Compound; Space group; System; Method; Remark; Result
YSb4Te7; P-3m1; Si substituting for Sb (6-fold site), 1 in 12; rVV10; doubtful; density of states within about 0.4 eV of the Fermi level 0.367 states/eV per atom
Sc3RuRh2Ga3; P-62m, no. 189; neutral Ga-site vacancy (V_Ga), supercell of 27 atoms; HSE03; -; density of states within about 0.4 eV of the Fermi level 0.580 states/eV per atom
Pd2Si; P31m, no. 157; Re incorporated on the Si sublattice (Re_Si) (site 2 of 2), 1 out of 9; optB88-vdW; -; density of states within about 0.4 eV of the Fermi level 0.336 states/eV per atom
ZrPd5As; P4/mmm; Ta substituting for Zr, 1 in 4; mBEEF; -; density of states within about 0.4 eV of the Fermi level 0.418 states/eV per atom
Ru5PdGa5Pb; P1, no. 1; pair in the far arrangement; HSEsol; -; density of states within about 0.4 eV of the Fermi level 0.278 states/eV per atom
Mg3Pt2Sn2; P63/mmc, no. 194; -; r²SCAN; -; density of states within about 0.4 eV of the Fermi level 0.295 states/eV per atom
WC-type TaN; -; -; HISS; -; density of states within about 0.4 eV of the Fermi level 0.021 states/eV per atom
Pd6CdGa; P-6m2, no. 187; -; r²SCAN; -; "density of states within about 0.4 eV of the Fermi level 0.846 states/eV per atom; highest zone-centre vibration of the computed cell 213.9 cm⁻¹"
ordered W0.75Mo0.25C; P-6m2, no. 187; neutral Mo-site vacancy (V_Mo), supercell of 32 atoms; rev-vdW-DF2; -; density of states within about 0.4 eV of the Fermi level 0.230 states/eV per atom
Mn2Fe2PtNi11; P2/m, no. 10; Ru incorporated on the Fe sublattice (Ru_Fe), 1 out of 4; r²SCAN; -; "density of states within about 0.4 eV of the Fermi level 0.543 states/eV per atom; spin polarisation near the Fermi level -40.43 %; net spin moment of the cell 42.65 μB; largest spin moment on one atom 3.707 μB"
HfPd3Al2; P-3m1; Au substituting for Pd (next to 7 Al, 1 Hf and 6 Pd), 1 in 18; PBEsol; -; density of states within about 0.4 eV of the Fermi level 0.462 states/eV per atom
In2BiO5; C2/c; -; r²SCAN; doubtful: the cell's symmetry or starting geometry may have kept it from a lower structure; density of states within about 0.4 eV of the Fermi level 0.254 states/eV per atom
BaIrZnIn; R3m; -; r²SCAN; -; density of states within about 0.4 eV of the Fermi level 0.556 states/eV per atom
PtNi3CuAl3; P4mm, no. 99; -; TM; -; density of states within about 0.4 eV of the Fermi level 0.433 states/eV per atom
Ti4Si2CN; P-3m1; neutral N vacancy, 32-atom cell; HSE06; -; density of states within about 0.4 eV of the Fermi level 0.363 states/eV per atom
Ti3VCN3; R3m; -; r²SCAN; -; density of states within about 0.4 eV of the Fermi level 0.422 states/eV per atom
CaRhN; P42/mmc, no. 131; neutral Rh-site vacancy (V_Rh), supercell of 24 atoms; r2SCAN+SOC; -; density of states within about 0.4 eV of the Fermi level 0.478 states/eV per atom
CsCl-type PdAl; -; Ta incorporated on the Pd sublattice (Ta_Pd), 1 out of 16; PBEsol; -; density of states within about 0.4 eV of the Fermi level 0.365 states/eV per atom
Fe3O4; I41/amd, no. 141; Pb incorporated on the Fe sublattice (Pb_Fe) (6-fold site), 1 out of 12; LDA; doubtful: the cells may be in different spin or electronic states, so their differences needn't come from the stated change; "density of states within about 0.4 eV of the Fermi level 1.059 states/eV per atom; spin polarisation near the Fermi level -31.04 %; net spin moment of the cell 42.83 μB; largest spin moment on one atom 3.603 μB"
MgIn7; Fm-3m, no. 225; -; HSE06; doubtful; density of states within about 0.4 eV of the Fermi level 0.470 states/eV per atom
MgY4Rh5; P4/mmm, no. 123; neutral Y-site vacancy (V_Y) (14-fold site), supercell of 40 atoms; r²SCAN; -; density of states within about 0.4 eV of the Fermi level 0.432 states/eV per atom
ordered LaCoGe0.5Si0.5; P4mm, no. 99; Ga incorporated on the Ge sublattice (Ga_Ge), 1 out of 4; r²SCAN; -; "density of states within about 0.4 eV of the Fermi level 0.701 states/eV per atom; spin polarisation near the Fermi level 0.81 %; net spin moment of the cell 4.259 μB; largest spin moment on one atom 0.767 μB"
Pd13Al9; P-3m1, no. 164; -; HSE06; -; density of states within about 0.4 eV of the Fermi level 0.231 states/eV per atom
LaIn2Sn; P4/mmm, no. 123; Cd incorporated on the In sublattice (Cd_In), 1 out of 16; PBEsol; -; density of states within about 0.4 eV of the Fermi level 0.504 states/eV per atom
Al6N4PSb; Cm, no. 8; neutral Al-site vacancy (V_Al) (site 2 of 6), supercell of 24 atoms; r2SCAN+SOC; -; density of states within about 0.4 eV of the Fermi level 0.198 states/eV per atom
W2TiMoSe8; Pmm2; neutral W interstitial, 24-atom cell; HSE06; doubtful: the cells may differ in a second way, such as a distortion that only some of them made, so their differences needn't come from the stated change; density of states within about 0.4 eV of the Fermi level 0.234 states/eV per atom
BaMg5Al2; Immm, no. 71; Sr incorporated on the Ba sublattice (Sr_Ba), 25% Sr doping; r2SCAN+SOC; -; density of states within about 0.4 eV of the Fermi level 0.384 states/eV per atom
VTa2NbC4; R3m, no. 160; -; PBEsol; -; density of states within about 0.4 eV of the Fermi level 0.393 states/eV per atom
PdAg5; Cmmm; Ni substituting for Pd, 1 in 6; PBEsol; -; density of states within about 0.4 eV of the Fermi level 0.323 states/eV per atom
cubic CaAuBi; -; -; PBEsol; -; density of states within about 0.4 eV of the Fermi level 0.141 states/eV per atom
Zr3Nb2MoN6; P-6m2, no. 187; neutral Mo-on-Zr antisite (Mo_Zr) (site 2 of 2), supercell of 48 atoms; HSE06; -; density of states within about 0.4 eV of the Fermi level 0.307 states/eV per atom
SrMgLaIn; F-43m, no. 216; neutral Mg-on-La antisite (Mg_La), supercell of 32 atoms; r²SCAN; -; density of states within about 0.4 eV of the Fermi level 0.613 states/eV per atom